[r2SCAN+rVV10] imidazole adsorbed on Si0.5Ge0.5(100)-(2×1), with one H on each dimer atom, coverage 0.82 × 10¹⁴ cm⁻², molecular state (remark: one random arrangement of the alloy): adsorbate charge state from Bader charge analysis (net charge, electron gain negative) = -0.01 e, change in vacuum level on adsorption = -0.02 eV
[r2SCAN+rVV10] OH on the bare surface of amorphous InGaZnO₄, coverage 0.86 × 10¹⁴ cm⁻², molecular state (remark: the gap nearly closes, so it's sensitive to the cell and method; one small patch, and a learned potential made the glass): adsorbate charge state from Bader charge analysis (net charge, electron gain negative) = -0.65 e, change in vacuum level on adsorption = -0.27 eV, adsorbate magnetic moment, Hirshfeld spin analysis, magnitude = 0.01 μ_B
[r2SCAN+rVV10] MeCHO adsorbed on bare monoclinic WO3(001), coverage 0.92 per nm², intact: adsorbate charge state from Bader charge analysis (net charge, electron gain negative) = 0.08 e, change in vacuum level on adsorption = -1.10 eV
[r2SCAN+rVV10] distorted cubic TaN(100), bare, with adsorbed TaCl₅, coverage 0.65 × 10¹⁴ cm⁻², molecular state (remark: the thin slab distorts; the surface is metastable, as it has a lower form): adsorbate charge state from Bader charge analysis (net charge, electron gain negative) = -1.26 e, change in surface work function due to the adsorbate = 1.32 eV
[rev-vdW-DF2] Sc(CH₃NCH₂) adsorbed on Al₃Sc(111) exposing both Al and Sc atoms: sum of net atomic Bader charges over the adsorbate = -0.06 e, work function change upon adsorption at one adsorbate per 1.16 nm² = -1.00 eV, maximum harmonic vibrational wavenumber of the adsorbate = 2931 1/cm
[rev-vdW-DF2] MoO₂F* on O-precovered Mo(110), 10.7 O nm⁻², surface cell area 1.12 nm² (remark: the layer rearranges into a higher form than its reference, and a lower one may exist; the layer has a lower arrangement that the search missed): sum of net atomic Bader charges over the adsorbate = -1.15 e, ΔΦ (after minus before adsorption) = 0.23 eV, maximum harmonic vibrational wavenumber of the adsorbate = 681 1/cm
[rev-vdW-DF2] adsorbed CH₃O on Pt(111): sum of net atomic Bader charges over the adsorbate = -0.34 e, work function change upon adsorption at one adsorbate per 1.29 nm² = -0.56 eV, maximum harmonic vibrational wavenumber of the adsorbate = 3023 1/cm
[rev-vdW-DF2] Rh(MeCp) adsorbed on Rh(211): sum of net atomic Bader charges over the adsorbate = -0.04 e, work function change upon adsorption at one adsorbate per 1.07 nm² = -0.92 eV, maximum harmonic vibrational wavenumber of the adsorbate = 3110 1/cm
[r2SCAN+rVV10] benzotriazole adsorbed on TiN(111), with a full layer of O in the places of the next N, coverage 1.08 × 10¹⁴ cm⁻², molecular state (remark: an idealized termination; a bond of the surface opens): adsorbate charge state from Bader charge analysis (net charge, electron gain negative) = 0.05 e, change in surface work function due to the adsorbate = -1.91 eV
[rev-vdW-DF2] atom of hydrogen bound to the Si-terminated (112) face of tetragonal MoSi₂ already covered with 16.9 extra silicon atoms per square nanometer, surface cell area 1.24 nm² (remark: the surface itself rearranges; the layer rearranges into a lower form than its reference; the layer has a lower arrangement that the search missed): sum of net atomic Bader charges over the adsorbate = -0.63 e, ΔΦ (after minus before adsorption) = -0.20 eV, maximum harmonic vibrational wavenumber of the adsorbate = 2044 1/cm
[r2SCAN+rVV10] Hf(NMe2)4 adsorbed on bare GaN(10-10), coverage 0.55 × 10¹⁴ cm⁻², molecular state: adsorbate charge state from Bader charge analysis (net charge, electron gain negative) = 0.16 e, change in vacuum level on adsorption = -0.89 eV
[rev-vdW-DF2] CNH2 adsorbed on Si-terminated PtSi(011) (axes b < a < c) (remark: the surface itself rearranges): sum of net atomic Bader charges over the adsorbate = -1.00 e, work function change upon adsorption at one adsorbate per 1.58 nm² = -0.56 eV, maximum harmonic vibrational wavenumber of the adsorbate = 3495 1/cm
[r2SCAN+rVV10] C₂H₂ on OH/H-terminated Si(100)-(2×1), one of each per dimer, with the OH groups all on one side of the dimer row, coverage 0.85 × 10¹⁴ cm⁻², molecular state (remark: at best metastable, as a reacted form is lower in r2SCAN+rVV10; some Bader basins are ill defined): adsorbate charge state from Bader charge analysis (net charge, electron gain negative) = 0.02 e
[rev-vdW-DF2] Si₂H₆ adsorbed on the Si-terminated (111) face of CoSi₂ after preadsorption of 6.3 CH₂CHCH₂ species per nm², surface cell area 1.12 nm² (remark: the surface itself rearranges; the search may have missed a lower arrangement of the layer): sum of net atomic Bader charges over the adsorbate = 0.01 e, ΔΦ (after minus before adsorption) = 0.03 eV, maximum harmonic vibrational wavenumber of the adsorbate = 2192 1/cm
[rev-vdW-DF2] ring-closed C(C(CH)(CH₃))CHCHC(CH₃)CHCH adsorbed on ruthenium (0001): sum of net atomic Bader charges over the adsorbate = -0.73 e, work function change upon adsorption at one adsorbate per 1.59 nm² = -0.90 eV, maximum harmonic vibrational wavenumber of the adsorbate = 3079 1/cm
[rev-vdW-DF2] atomic H adsorbed on Ni/Si-terminated NiSi(111) precovered with 0.6 iPr-dad per nm², 1.54 nm² cell, iPr-dad: 1,4-diisopropyl-1,4-diazabutadiene: sum of net atomic Bader charges over the adsorbate = -0.64 e, ΔΦ (after minus before adsorption) = 0.00 eV, maximum harmonic vibrational wavenumber of the adsorbate = 2018 1/cm
[r2SCAN+rVV10] adsorbed SiH₂ on bare W(110), coverage 0.88 × 10¹⁴ cm⁻², molecular state (remark: at best metastable, as a reacted form is lower in r2SCAN+rVV10): adsorbate charge state from Bader charge analysis (net charge, electron gain negative) = -0.48 e, change in surface work function due to the adsorbate = -0.15 eV
[rev-vdW-DF2] ring-C6 adsorbed on Co/Si-terminated CoSi(100), ring-C6: a ring of bare carbon atoms (remark: the surface itself rearranges): sum of net atomic Bader charges over the adsorbate = -3.17 e, work function change upon adsorption at one adsorbate per 1.17 nm² = 0.25 eV, maximum harmonic vibrational wavenumber of the adsorbate = 1264 1/cm
[r2SCAN+rVV10] ZnMe2 adsorbed on hydroxylated monoclinic HfO2(-111), with 2.3 terminal OH and 2.3 bridging OH per nm², coverage 0.76 × 10¹⁴ cm⁻², molecular state: adsorbate charge state from Bader charge analysis (net charge, electron gain negative) = 0.04 e, change in vacuum level on adsorption = -0.13 eV
[rev-vdW-DF2] adsorbed CCCC on Si-terminated tetragonal WSi₂(112): sum of net atomic Bader charges over the adsorbate = -4.29 e, work function change upon adsorption at one adsorbate per 1.24 nm² = -0.01 eV, maximum harmonic vibrational wavenumber of the adsorbate = 1173 1/cm
[r2SCAN+rVV10] Mo(C₆H₆)₂ adsorbed on amorphous SiO₂ with 2.1 OSiMe3 and 2.1 OH per nm², coverage 0.69 × 10¹⁴ cm⁻², molecular state (remark: one small patch, and a learned potential made the glass; the surface is metastable, as it has a lower form): adsorbate charge state from Bader charge analysis (net charge, electron gain negative) = 0.06 e, change in vacuum level on adsorption = -0.48 eV
[r2SCAN+rVV10] benzotriazole adsorbed on a free monolayer of MoS2, coverage 0.72 × 10¹⁴ cm⁻², molecular state: adsorbate charge state from Bader charge analysis (net charge, electron gain negative) = 0.02 e, change in vacuum level on adsorption = -0.09 eV
[r2SCAN+rVV10] Pt(MeCp)Me3 adsorbed on fluorinated wurtzite ZnO(10-10), with 11.9 F per nm², coverage 0.75 × 10¹⁴ cm⁻², molecular state (remark: the surface is metastable, as it has a lower form; a bond of the surface opens): adsorbate charge state from Bader charge analysis (net charge, electron gain negative) = 0.26 e, change in vacuum level on adsorption = -1.97 eV
[rev-vdW-DF2] CH₂NH₂(ads) on the mixed Sc–Si termination of ScSi(010) (unit cell edges c < a < b): sum of net atomic Bader charges over the adsorbate = -0.66 e, work function change upon adsorption at one adsorbate per 1.16 nm² = -0.07 eV, maximum harmonic vibrational wavenumber of the adsorbate = 3354 1/cm